Calculated properties

Within r2SCAN, 1T-silicon ditelluride (wavelength: 1240, thickness: 10) is found to have a least plasma energy over polarisations of 2.10 eV, a ratio of the second-greatest to the greatest of the three principal plasma energies of 1, a reflectance at 1240 nm of 50 %, a plasmonic quality −ε1/ε2 at 1240 nm of 0.00, a lightness L* of 67 and a redness a* of 12.